Computed values

crystal, space group, functional, remark, result
tetragonal Pd1 Pt1 Sc1 Zn1, I-4m2, BLYP, -, E_form -0.92 eV atom⁻¹
trigonal Nb1 S2 Se6 Sn3, P3m1, r2SCAN+D3(BJ), without LO-TO splitting, highest-frequency Γ mode without LO–TO splitting 339 cm-1